Formula & Space group & Functional & Total magnetic moment per atom [μB/atom] \\
\hline
triclinic thallium cadmium cobalt chloride TlCdCo₂Cl₈ & P1̄ & r2SCAN+U+rVV10 & 0.0 \\
TlCoGaF6 & C2 & r2SCAN+U & 0.3 \\
PuSF & P4/nmm & DFT (r2SCAN) & 1.7 \\
monoclinic Cl₄F₂Rb₂Ta & C2/m & r2SCAN+rVV10 & 0.0 \\
cubic copper iron chromium selenide CuFeCr₄Se₈ & F4̄3m & DFT (r2SCAN) & 0.5 \\
triclinic rubidium copper cobalt oxide Rb₄CuCo₂O₇ & P1̄ & r2SCAN+U & 0.0 \\
tetragonal ytterbium mercury fluoride YbHgF₄ & P4/mmm & DFT (r2SCAN) & 0.1 \\
half-Heusler RhSbU & - & DFT (r2SCAN) & 0.0 \\
orthorhombic B₄H₁₆U & Cmcm & r2SCAN+rVV10 & 0.1 \\
tetragonal Mn₂FeNi intermetallic & P4mm & DFT (r2SCAN) & 0.0 \\
monoclinic calcium manganese aluminum oxide Ca₂MnAlO₆ & P2₁/c & r2SCAN+U & 0.4 \\
trigonal potassium lithium mercury fluoride K₃LiHg₂F₉ & P3̄m1 & DFT (r2SCAN) & 0.1 \\
trigonal sodium plutonium vanadium bromide NaPuVBr₆ & P3̄1c & r2SCAN+U & 0.0 \\
RhZr3S6 & R-3 & DFT (r2SCAN) & 0.0 \\
tetragonal VAuAl intermetallic & P4/nmm & DFT (r2SCAN) & 0.0 \\
monoclinic C₆H₁₄CuN₂O₅ & C2/c & r2SCAN+rVV10 & 0.0 \\